DFT results

Sr$_2$TeBrCl (C2/m, no. 12) / r²SCAN+rVV10 / electron effective mass along b: 0.36 m0 / electron effective mass at 6° from the a axis: 1.2 m0 / effective electron mass at 6° to the ab-plane normal: 1.5 m0
Sr2CaSnTe4 (P2/m) / r²SCAN+rVV10 / electron effective mass along b: 0.34 m0 / electron effective mass along a direction 3° from [101]: 0.35 m0 / electron effective mass along a direction 3° from [10$\bar{1}$]: 0.57 m0
Rb4Mn3Cl10 (I4/mmm) / r²SCAN+U+rVV10 / electron mass m* in the basal (ab) plane: 0.99 m0 / c-axis electron effective mass: 43 m0
PrBS$_3$ (Pna2$_1$, no. 33) / r2SCAN meta-GGA / c-axis electron effective mass: 2.2 m0 / electron effective mass along the a axis: 2.6 m0 / electron effective mass along b: 4.0 m0